Computed values

- hafnium-doped wurtzite Al0.75Sc0.25N (6.25% of the cation sites) with 2.08% compensating cation vacancies, (0001) epitaxial film, -3% biaxial strain, alloy modeled by one Al32Sc12Hf3N48 SQS: DFT-LDA (remark: not checked against measurements) longitudinal sound speed along c at open circuit 8.33 km/s